Zr at the Σ11 (332)[1-10] symmetric tilt grain boundary in bcc Mo, one solute atom per 0.93 nm² | DFT (r2SCAN) (remark: not checked against measurements) | solute segregation energy at the as-cleaved fracture surface, no redistribution to more stable sites, relative to a substitutional site in bulk Mo (negative means attraction to the surface) -0.83 eV